DFT results

LAK on r2SCAN geometries predicts that an O atom (bonded to 1 In, 1 Ga and 2 Zn; 3.03 Å from the defect) at an O vacancy (charge 0; the missing O was bonded to 1 In and 3 Zn; nearest metals Zn at 1.6 Å, In at 1.7 Å, Zn at 1.8 Å, Zn at 2.8 Å and Zn at 3.3 Å) in amorphous InGaZnO4 (remark: such values missed their lab check; a learned potential made the glass; includes a lasting rearrangement of the glass) has a ¹⁷O quadrupolar coupling constant C_Q of 2.06 MHz.

r2SCAN with semicore states predicts that an O atom (bonded to 2 In, 1 Ga and 1 Zn at 1.86 to 2.53 Å) in In-Ga-Zn oxide (amorphous, 2:1:1 metal atomic ratio) (pristine structure from quench run 6) (remark: such values missed their lab check; a learned potential made the glass) has a ¹⁷O quadrupolar coupling constant C_Q of -2.42 MHz.

DFT-r2SCAN gives an O atom (bonded to 1 In and 2 Ga at 1.86 to 2.07 Å) in In-Ga-Zn oxide (amorphous, 2:2:1 metal atomic ratio) (pristine structure from quench run 4) (remark: such values missed their lab check; a learned potential made the glass) a ¹⁷O quadrupolar coupling constant C_Q of 3.73 MHz and an EFG asymmetry parameter η of 0.56.

HSE06 on r2SCAN geometries gives an O atom (bonded to 1 In, 1 Ga and 2 Zn; 3.64 Å from the defect) at an O vacancy holding two H (charge +2; as one H on metal and a hydroxyl; the missing O was bonded to 4 In; nearest metals In at 2.0 Å, In at 2.2 Å, In at 2.3 Å, In at 2.5 Å and Ga at 3.5 Å) in amorphous In-Ga-Zn oxide (In:Ga:Zn = 3:1:2) (remark: such values missed their lab check; a learned potential made the glass; includes a lasting rearrangement of the glass) a ¹⁷O quadrupolar coupling constant C_Q of -2.17 MHz.

DFT-r2SCAN predicts that an O atom (bonded to 4 In; 3.10 Å from the defect) at interstitial H (charge -1; as a hydroxyl; nearest metals In at 2.6 Å, In at 2.7 Å, In at 2.7 Å, In at 2.8 Å and In at 2.9 Å) in amorphous In2O3 (remark: such values missed their lab check; a learned potential made the glass; it may ionize in a larger cell; metals trap two of the electrons, and in HSE06 such forms are almost never as stable as charge +1) has a ¹⁷O quadrupolar coupling constant C_Q of 3.33 MHz and an EFG asymmetry parameter η of 0.52.